Computed values

| Crystal | Case | Theory | Remark | Result |
|---|---|---|---|---|
| a stack of Al2O3 on In-terminated InP(001) | interface 2, the lower cation-terminated (001) face of InP against Al2O3 | r²SCAN | one small model of the interface; the same calculation in HSE06 missed its lab check | valence band offset, E_VBM(InP) − E_VBM(a-Al2O3) 0.76 eV; E_CBM(a-Al2O3) − E_CBM(InP) 2.61 eV |
| a-Hf0.5Zr0.5O2/a-SiO2 interface system | interface index 2 | r²SCAN | one small model of the interface; the same calculation in HSE06 missed its lab check | height of the valence band edge of amorphous Hf0.5Zr0.5O2 above that of amorphous SiO2 0.40 eV; conduction band minimum of amorphous SiO2 relative to the conduction band minimum of amorphous Hf0.5Zr0.5O2 1.74 eV |
| stack of Al2O3 on Ga-terminated GaAs(001) | interface 1, the upper cation-terminated (001) face of GaAs against Al2O3 | TASK | one small model of the interface; the same calculation in HSE06 missed its lab check | valence band offset, E_VBM(GaAs) − E_VBM(a-Al2O3) 2.35 eV; E_CBM(a-Al2O3) − E_CBM(GaAs) 2.21 eV |
| a stack of nitrided SiO2 on Si0.75Ge0.25(110) strained to Si | interface 2 | r²SCAN | one small model of the interface; the same calculation in HSE06 missed its lab check | valence band offset, E_VBM(Si0.75Ge0.25) − E_VBM(a-SiO2) 3.30 eV; E_CBM(a-SiO2) − E_CBM(Si0.75Ge0.25) 2.51 eV |
| WS2(1L)/Al2Se3(1L) stack (polar Al2Se3, α-In2Se3 prototype) | (2×2)/(√3×√3)R30° supercell, polar layer strained to match, polarization pointing toward WS2 on its tetrahedral side | rev-vdW-DF2 with spin-orbit coupling | not checked against measurements | Ev(WS2) − Ev(polar layer) -1.158 eV; WS2 VBM with respect to the vacuum level below the polar layer -7.421 eV; ΔEC (WS2 − polar layer) -0.922 eV; conduction-band minimum (CBM) energy of WS2, with the vacuum level below the polar layer set to zero -5.814 eV |
| a stack of Al2O3/SiO2 on Si(001) | interface 1, the upper (001) face of Si against SiO2 | TASK | one small model of the interface; the same calculation in HSE06 missed its lab check | ΔEV = EV(Si) − EV(a-SiO2) 3.61 eV; conduction band offset, EC(a-SiO2) − EC(Si) 3.89 eV |
| stack of SiO2 on diamond(111) | interface index 1 | HSE06 | one small model of the interface; this method missed its lab check | valence band offset (VBM of diamond less that of amorphous SiO2) 3.65 eV; conduction band offset (CBM of amorphous SiO2 less that of diamond) -1.47 eV |
| stack of nitrided SiO2 on Si(001) | interface index 2 | r²SCAN | one small model of the interface; the same calculation in HSE06 missed its lab check | ΔEV = EV(Si) − EV(a-SiO2) 3.19 eV; conduction band offset, EC(a-SiO2) − EC(Si) 2.41 eV |